Computed values

According to r²SCAN, a Zn atom (bonded to 5 O; to 4 O without the defect; 2.58 Å from the defect) at interstitial H (charge -1; as a hydroxyl; nearest metals Ga at 2.4 Å, Ga at 2.4 Å, Zn at 2.6 Å, Zn at 3.1 Å and Zn at 3.1 Å) in amorphous InGaZnO4 (remark: such values missed their lab check; a learned potential made the glass; metals trap two of the electrons, and in HSE06 such forms are almost never as stable as charge +1; includes a lasting rearrangement of the glass) has a ⁶⁷Zn C_Q of 12.7 MHz and an asymmetry parameter of the nuclear quadrupole interaction of 0.70. At the LAK on r2SCAN geometries level, a Zn atom (bonded to 4 O; 2.51 Å from the defect) at interstitial H (charge +1; as a hydroxyl; nearest metals Ga at 2.4 Å, Zn at 2.5 Å, Ga at 3.2 Å, In at 3.3 Å and In at 3.6 Å) in In-Ga-Zn oxide (amorphous, 1:1:2 metal atomic ratio) (remark: such values missed their lab check; a learned potential made the glass) shows a ⁶⁷Zn C_Q of -16.1 MHz. At the LAK on r2SCAN geometries level, a Zn atom (bonded to 4 O; 3.87 Å from the defect) at an O vacancy holding two H (charge +2; as one H on metal and a hydroxyl; the missing O was bonded to 3 In and 1 Zn; nearest metals Zn at 2.1 Å, In at 2.1 Å, In at 2.2 Å, In at 2.7 Å and Zn at 2.8 Å) in amorphous indium zinc oxide with an atomic In:Zn ratio of 1:3 (remark: such values missed their lab check; a learned potential made the glass) shows a ⁶⁷Zn C_Q of -18.8 MHz. At the r²SCAN level, a Zn atom (bonded to 4 O; 3.40 Å from the defect) at an O vacancy (charge 0; the missing O was bonded to 1 In, 1 Ga and 1 Zn; nearest metals Ga at 1.6 Å, Zn at 1.8 Å, In at 2.0 Å, Zn at 3.4 Å and Ga at 3.5 Å) in In-Ga-Zn oxide (amorphous, 1:2:1 metal atomic ratio) (remark: such values missed their lab check; a learned potential made the glass) shows a ⁶⁷Zn C_Q of 16.2 MHz and an asymmetry parameter of the nuclear quadrupole interaction of 0.67. According to r²SCAN, a Zn atom (bonded to 4 O at 1.92 to 2.03 Å) in In-Ga-Zn oxide (amorphous, 5:1:6 metal atomic ratio) (defect-free, quenched sample 2) (remark: such values missed their lab check; a learned potential made the glass) has a ⁶⁷Zn C_Q of 27.0 MHz and an asymmetry parameter of the nuclear quadrupole interaction of 0.70. According to r²SCAN, a Zn atom (bonded to 3 O; to 4 O without the defect; 2.80 Å from the defect) at an O vacancy holding two H (charge +2; as one H on metal and a hydroxyl; the missing O was bonded to 1 Ga and 3 Zn; nearest metals Ga at 1.9 Å, Zn at 1.9 Å, Zn at 2.1 Å, Zn at 2.8 Å and Zn at 3.3 Å) in amorphous gallium zinc oxide with an atomic Ga:Zn ratio of 1:2 (remark: such values missed their lab check; a learned potential made the glass; the sign means little, as η is near 1) has a ⁶⁷Zn C_Q of 42.7 MHz and an asymmetry parameter of the nuclear quadrupole interaction of 0.96. According to HSE06 on r2SCAN geometries, a Zn atom (bonded to 4 O; 3.66 Å from the defect) at an O vacancy holding two H (charge 0; as two H on metals; the missing O was bonded to 4 In and 1 Zn; nearest metals Zn at 1.7 Å, In at 2.4 Å, In at 2.6 Å, In at 2.7 Å and In at 2.7 Å) in amorphous indium zinc oxide with an atomic In:Zn ratio of 5:1 (remark: such values missed their lab check; a learned potential made the glass) has a ⁶⁷Zn C_Q of 19.7 MHz. According to LAK on r2SCAN geometries, a Zn atom (bonded to 4 O at 1.95 to 2.01 Å) in amorphous indium zinc oxide with an atomic In:Zn ratio of 1:1 (defect-free, quenched sample 2) (remark: such values missed their lab check; a learned potential made the glass) has a ⁶⁷Zn C_Q of 34.2 MHz.